First-principles data

crystal  space group  functional  result
vanadium(IV) fluoride (VF4)  #12  r2SCAN+U+rVV10  hole effective density of states (Nv) at 300 K 2.2e+21 cm^-3; splitting between the top valence band and the next same-spin band 1.88 eV; energy offset to the valence-band maximum of the other spin channel 2.03 eV
Rb2NaMoF6  #225  r2SCAN+U  hole effective density of states (Nv) at 300 K 2.1e+21 cm^-3; splitting between the top valence band and the next same-spin band 0.00 eV
ZnVTeO6  C2/c  r²SCAN  hole effective density of states (Nv) at 300 K 6.4e+20 cm^-3; splitting between the top valence band and the next same-spin band 0.00 eV; energy offset to the valence-band maximum of the other spin channel 1.51 eV
KLi2Np3S8  #160  r2SCAN+rVV10  hole effective density of states (Nv) at 300 K 4.8e+20 cm^-3; splitting between the top valence band and the next same-spin band 0.00 eV; energy offset to the valence-band maximum of the other spin channel 0.57 eV
Cs3Ca(AsO4)2  C2/m  r²SCAN  hole effective density of states (Nv) at 300 K 2.9e+20 cm^-3; splitting between the top valence band and the next same-spin band 0.03 eV; energy offset to the valence-band maximum of the other spin channel 0.18 eV
V3O5F3  #9  r2SCAN+U  hole effective density of states (Nv) at 300 K 4.3e+20 cm^-3; splitting between the top valence band and the next same-spin band 0.01 eV; energy offset to the valence-band maximum of the other spin channel 1.72 eV
potassium hexafluorotechnetate(IV) (K2TcF6)  #136  r²SCAN  hole effective density of states (Nv) at 300 K 2.4e+21 cm^-3; splitting between the top valence band and the next same-spin band 0.00 eV; energy offset to the valence-band maximum of the other spin channel 2.70 eV
BaV13O18  #1  r2SCAN+U  hole effective density of states (Nv) at 300 K 7.6e+20 cm^-3; splitting between the top valence band and the next same-spin band 0.01 eV; energy offset to the valence-band maximum of the other spin channel 0.18 eV
TlMnGaF6  #149  r2SCAN+U  hole effective density of states (Nv) at 300 K 4e+20 cm^-3; splitting between the top valence band and the next same-spin band 0.00 eV; energy offset to the valence-band maximum of the other spin channel 1.15 eV
CeAmZr2O7  #74  r2SCAN+U  hole effective density of states (Nv) at 300 K 7.9e+20 cm^-3; splitting between the top valence band and the next same-spin band 0.01 eV; energy offset to the valence-band maximum of the other spin channel 2.68 eV
C16H24Cl4CuN2  #5  r2SCAN+rVV10  hole effective density of states (Nv) at 300 K 4.3e+20 cm^-3; splitting between the top valence band and the next same-spin band 0.64 eV; energy offset to the valence-band maximum of the other spin channel 0.39 eV
Ca2CoNpO6  #14  r2SCAN+U  hole effective density of states (Nv) at 300 K 2e+21 cm^-3; splitting between the top valence band and the next same-spin band 0.00 eV; energy offset to the valence-band maximum of the other spin channel 0.01 eV